{"compound": "clean β-Ga2O3(010) surface", "system": "top Ga atom (originally bonded to 3 O) carrying 3 Cl and 1 en (the surface has 3 H on its O atoms; en = ethylenediamine), lateral cell area of 1.37 nm²", "method": "r²SCAN+rVV10", "remark": "a state may be metastable; the surface is metastable, as it has a lower form", "Bader net atomic charge (NAC) of Ga [e]": 1.83, "Σq_Bader over the ligands [e]": -1.70, "displacement of the Ga atom away from the surface [angstrom]": 1.88, "shortest Ga–surface bond length [angstrom]": 1.91, "number of remaining Ga–surface bonds": 2}